With ωB97M-V/SMD//B3LYP-D4, we obtain for the intermediate in the aqueous cleavage of the Sc-N bond of Sc(OH)F(H2O)-NHSc(OH)2(H2O) (a cluster model of ScN) by HCl (3 further explicit waters, etchant at 1 mol/L, its parts already together, a path on which the metal first binds the new group; at this point: with the bond whole and a new group other than water on the metal) a WBI(Sc–N_leaving) of 0.44, an IAO partial charge of the central Sc of 1.28 e, an IAO charge q(N) of the leaving atom of -1.00 e and a WBI(Sc–Cl, new bond) of 0.61. Calculations on TS1 for Sc-N cleavage of ScF2(H2O)-NHSc(OH)2(H2O) (ScN cluster model) by aqueous F⁻ (3 further explicit waters, etchant at 1 mol/L, a path on which the metal first binds the new group; at this point: Sc-F forms) with ωB97M-V/SMD//B3LYP-D4 yield a WBI(Sc–N_leaving) of 0.41, an IAO partial charge of the central Sc of 1.43 e, an IAO charge q(N) of the leaving atom of -1.04 e and a Sc-F Wiberg bond order (forming bond) of 0.13.